Calculated properties

Crystal & Space group & Case & Functional & Remark & Result & measured \\
\hline
CuCo2(PO4)2 & P21/c & temperature: 300 & Boltzmann equation in PET-OMat, on a structure that the potential relaxed and DFT didn't & - & mean frequency-normalised phonon linewidth at 300 K from MLIP-based Boltzmann transport 3.64 %; relative weight of the Wigner coherence term in κ_lat at 300 K (BTE with an ML interatomic potential) 18.04 %; four-phonon scattering fraction for heat-carrying phonons at 300 K (BTE, MLIP) 17.8 %; phonon mean free path at 50% cumulative lattice thermal conductivity at 300 K (BTE, machine-learning potential) 12.8 nm & - \\
alpha-WB & I41/amd & - & DFT-LDA & - & E_form -0.42 eV per atom & formation enthalpy -71.1 kJ/mol (tetragonal, 298 K) \\
NaTl2MoF6 & Fm-3m & - & r²SCAN+U & the magnetic order is undecided & magnetic moment per atom 0.30 μ_B/atom & - \\
NaSn4Se5 & I4/m & - & r²SCAN+rVV10, at 300 K with vibrations & - & mean atomic volume at T = 300 K (r²SCAN, lattice vibrations included) 26.44 A^3/atom & - \\
CeSCl & Pbca & - & HSE06+D3 & - & theoretical lowest direct bandgap 3.00 eV; D_calc 4.41 g/cc; signed distance to the hull of all other phases (positive above) 30 meV/atom & density 4.33 g/cm³ (orthorhombic, α-CeSI type, X-ray density, X-ray powder diffraction) \\
Ni3Tl2S2 & R-3m & (0001) surface & r²SCAN+rVV10 & - & work function 4.49 eV & - \\
sarcopside Fe3(PO4)2 & P21/c & - & Boltzmann equation in r²SCAN+U & - & wave-like tunneling fraction of the lattice thermal conductivity at 300 K from the Boltzmann transport equation with r2SCAN+U 8.86 %; mean relative phonon linewidth at 300 K (r2SCAN+U) 2.3 % & - \\
Tb2Fe3Al & P2_1 & - & r²SCAN & 4f moments left out & maximum on-site magnetic moment 2.66 μ_B; saturation magnetic polarisation Js 0.00 T; magnitude of the spin polarisation of the Fermi-level density of states 0.00 %; energy change from FM to the most stable non-FM ordering -24 meV per magnetic atom & - \\